Simulation summary

bare α-Al2O3(0001), reacted acetic acid (split into C2H3O2 (on Al) and H (on O)), coverage 0.73 per nm²; r2SCAN on r2SCAN+rVV10 geometries (remark: other products may be lower); adsorption-induced vacuum level shift ΔE_vac (relative to the surface without adsorbate) -0.20 eV
hydroxylated α-cristobalite SiO2(101) (single silanols, 4.9 OH/nm²), adsorbed product of the step O-HfCl3* + tBuOH → O-HfCl2(OtBu)* + HCl (earlier: HfCl4 binds at O-H and loses Cl as HCl), coverage 0.61 per nm²; r2SCAN on r2SCAN+rVV10 geometries (remark: the product may have lower forms); adsorption-induced vacuum level shift ΔE_vac (relative to the surface without adsorbate) 0.08 eV
β-Si3N4(0001) with 6.0 NH2 and 6.0 NH per nm², adsorbed product of the step N-H* + Ir(acac)3 → N-Ir(acac)2* + Hacac, coverage 0.67 per nm²; r2SCAN on r2SCAN+rVV10 geometries (remark: the product may have lower forms); adsorption-induced vacuum level shift ΔE_vac (relative to the surface without adsorbate) -0.35 eV
hydroxylated (0001) slab of wurtzite ZnO (bridging OH: 5.6 nm⁻²), reacted EtOH (split into C2H5O (on Zn) and H (on O)), coverage 0.92 per nm²; r2SCAN on r2SCAN+rVV10 geometries (remark: the slab has an unscreened polarization field; other products may be lower); adsorption-induced vacuum level shift ΔE_vac (relative to the surface without adsorbate) 0.99 eV